We ran r2SCAN meta-GGA on Sb substituting for Ti in karrooite (MgTi2O5) in Cmcm (1 in 12) and found that its substitutional energy is 6.7 eV. When the (110) surface of ZrCuGa in F-43m (10.5 Å film) is calculated with DFT-LDA, the workfunction is 4.2 eV. We ran r2SCAN meta-GGA on a neutral yttrium vacancy (site 1 of 2) in In1 N4 Sc1 Y2 in C2/m (32 atoms per supercell) and found that its average outward movement of the atoms coordinating the defect site is 0.123 Å and its largest displacement magnitude among host-lattice atoms is 0.143 Å. We ran rVV10 on a 2D slab of B1 F6 In1 Sr1 in P1 (1 monolayer) (remark: doubtful) and found that its ionization potential is 7.3 eV. We ran DFT-LDA on a sheet of AlSCl in P3m1 (3 layers) (remark: doubtful) and found that its ionization potential is 7.9 eV. We ran MACE-MPA-0 (machine-learned potential) on Ti substituting for Lu (site 3 of 4) in Sr3Lu4O9 in R3 (1 in 8) and found that its substitutional energy is 1.4 eV. When orthorhombic KCN in Pmmn is calculated with revM06, the calculated largest Eg near the Fermi energy is 8.904 eV and the calculated energy of the lowest unoccupied state relative to the highest occupied state is 8.904 eV. When lead substituting for tantalum (site 2 of 2) in 6R-TaSe2 in R3m (1/8 substitution) is calculated with rVV10, the substitutional energy is 3.3 eV. When As2 Ca1 Hg1 Sr1 (110) in Cmc21 (12.7 Å thick layer) is calculated with MACE-MPA-0 (machine-learned potential), the specific surface energy is 0.8 J m⁻². We ran HISS on a (010)-oriented slab of B4 Mn1 (thickness ≈ 11 Å, C substituted for the outermost B) and found that its DOS spin polarization near EF is 54.87 % and its maximum local spin moment is 2.798 μB. We ran DFT (PBEsol) on a neutral magnesium self-interstitial in Ba3 Mg8 Sr1 in R3m (48 atoms per supercell) and found that its largest displacement magnitude among host-lattice atoms is 0.681 Å. When Bi2 Ge1 Rh3 in Cmc21 is calculated with r2SCAN meta-GGA, the E_f is -0.3 eV/atom. When Hg1 S3 Zn2 in Imm2 is calculated with HSE06 hybrid DFT, the lattice parameter a is 3.930 Å, the lattice parameter b is 11.84 Å, the lattice parameter c is 5.613 Å, the crystal density is 5.438 g/cm^3, the average nearest-neighbor distance is 2.381 Å and the minimum distance between any two atoms is 2.343 Å. When the (001) surface of Ag4Cu in C2/c (4.6 Å film) is calculated with r2SCAN meta-GGA, the average nearest-neighbor distance is 2.689 Å, the extent of the slab's atomic coordinates along the surface normal is 2.421 Å and the minimum distance between any two atoms is 2.488 Å. When the (100) surface of NaLi2CrO4 in I-42m (5.0 Å film) is calculated with HSE06 hybrid DFT, the calculated energy gap is 2.7 eV. When boron substituting for carbon in antiperovskite Co3SnC in Pm-3m (1/7 substitution) is calculated with DFT (PBEsol), the lattice parameter a is 3.794 Å, the mean dopant-site bond length (CN = 6) is 1.948 Å and the volumetric strain based on volume per atom is 0.204 %.